Computed values

At the r²SCAN+rVV10 level, a slab model of the orthorhombic Pca21 HfO2 (001) surface (free-standing, 6 cation layers) (polar axis c, 1×2 cell, with 2 × (OH⁻ added on the positive face and H⁺ added on the negative face), doped with 1 La for Hf and 1 F for O per 52 Å² cell, dopants in the middle layers) (remark: not checked against measurements) shows a mean effective coordination number of La of 6.1, a mean bond length of La of 2.361 Å, a mean Bader charge of La of 2.15 e, a mean number of cations bound to F of 2, a mean bond length of F of 2.140 Å and a mean Bader charge of F of -0.79 e.